| crystal | symmetry | system | method | remark | result |
|---|---|---|---|---|---|
| Mn$_{2}$FeAl$_{3}$ (101) surface | P4/mmm, tetragonal | 5.4 Å slab | PBEsol | - | density of states within about 0.2 eV of the Fermi level 0.738 states/eV per atom; spin polarisation near the Fermi level -39.82 %; largest spin moment on one atom 3.396 μB |
| La$_{6}$PtSe$_{5}$ | C2/m, monoclinic | neutral point defect $\mathrm{V_{Se}}$ (site 3 of 3), 36-atom supercell, referenced to the pure elements | GAM | doubtful: it includes the strain energy of another functional's geometry | formation energy 3.8 eV |
| Hf$_{2}$Zr$_{3}$S$_{7}$Se$_{3}$ | - | point defect $\mathrm{Sn_{Hf}}$ (next to 2 S and 4 Se) in a sheet, 1 of 4 replaced | HSE06 | - | electron affinity 5.4 eV |
| Zr$_{4}$Zn$_{2}$S (100) surface | C2/m, monoclinic | 13.3 Å slab | PBEsol | - | calculated band gap 0.0 eV |
| HfAu5 | C2/m | neutral Au vacancy (site 2 of 3), 36-atom cell, Au-rich | r2SCAN | - | formation energy 0.9 eV |
| NiTe | R3m, rhombohedral | point defect $\mathrm{S_{Te}}$, 1 of 15 replaced | PBEsol | - | density of states within about 0.4 eV of the Fermi level 0.545 states/eV per atom |
| kyanite (Al2SiO5) | P-1 | Au substituting for Al (site 4 of 4), 1 in 8 | N12 | - | net spin moment of the cell 2 μB; largest spin moment on one atom 0.888 μB |
| Zr$_{2}$InN (11$\bar{2}$0) surface | R$\bar{3}$m, rhombohedral | 6.5 Å slab | r2SCAN | - | calculated band gap 0.0 eV |
| MgCd$_{2}$Te$_{3}$ | P3m1, trigonal | point defect $\mathrm{Bi_{Te}}$ (site 3 of 6), 1 of 18 replaced | PBEsol | doubtful: the moment doesn't fit the electron count, so bands are partly filled on this k-mesh | net spin moment of the cell 0.555 μB; largest spin moment on one atom 0.111 μB |
| Ba$_{5}$SrLu$_{4}$O$_{10}$Te$_{2}$ | I4mm, tetragonal | - | MACE-MPA-0 (machine-learned potential) | - | formation energy -3.0 eV/atom |
| RuCo$_{2}$Al$_{3}$ (110) surface | P4/mmm, tetragonal | 4.1 Å slab | PBEsol | - | density of states within about 0.2 eV of the Fermi level 1.511 states/eV per atom; spin polarisation near the Fermi level -45.62 % |
| LuCuSi | P6$_{3}$/mmc, hexagonal | point defect $\mathrm{Y_{Lu}}$, 1 of 8 replaced | HSE06 | - | substitution energy -0.2 eV |
| Pd$_{2}$AuSn | P4/mmm, tetragonal | - | optPBE-vdW | - | density of states within about 0.4 eV of the Fermi level 0.516 states/eV per atom |
| HfTiNbMn$_{3}$ | I4/mmm, tetragonal | - | PET-OMat-S (machine-learned potential) | - | bulk modulus 162 GPa |
| In3GaSe3S | - | neutral Se-on-S antisite in a sheet, 32-atom cell | r2SCAN | doubtful | ionization potential 6.3 eV |
| cubic Laves phase TaCr$_{2}$ | - | - | LDA (VWN) | - | density of states within about 0.4 eV of the Fermi level 1.088 states/eV per atom |